Simulation summary

Au6Mg [No. 123], neutral Au vacancy (V_Au) (12-fold site), 28-atom cell / r²SCAN / mean outward displacement of first-shell atoms from the defect site -0.065 Å / displacement d_max of the most displaced host atom 0.117 Å
Ga2MnTa [No. 123], neutral Ga on the Ta site (Ga_Ta), 32-atom cell / r²SCAN / mean outward displacement of first-shell atoms from the defect site -0.043 Å / displacement d_max of the most displaced host atom 0.172 Å